With r²SCAN, we obtain for PtGa in P63/mmc a mean atomic volume of 17 A^3/atom. With GGA-PBEsol, we obtain for Sc2InN in P63/mmc a shear modulus of 73 GPa and a Young modulus of 179 GPa. With a calculation of effective masses (r2SCAN on HSE06's structure, without spin-orbit coupling), we obtain for GeSiS4 in I222 an electron DOS mass of 5.41 m_e, a valence-band DOS effective mass of 6.53 m_e, a direction-averaged hole mass of 2.99 m_e, a smallest splitting between the lowest and next conduction bands near the conduction band minimum of 1.07 eV, a lightest principal electron mass of 1.29 m_e and a maximum directional electron effective mass of 8.23 m_e. Calculations on Be1 Cd4 Te5 in P3m1 with r2SCAN+rVV10 yield a mean atomic volume of 32 A^3/atom.